Calculated properties

When GeSi3C4 (P3m1) (on the lattice of PbSi3C4) is calculated with HSE06, the theoretical bandgap is 2.85 eV.